DFT results

r2SCAN meta-GGA predicts that Sn2Ni3Sb in Immm has a shear modulus of 59 GPa and a Young's modulus of 154 GPa.
r2SCAN meta-GGA gives a (031) slab of Ir2Os in Immm a work function of 5.45 eV.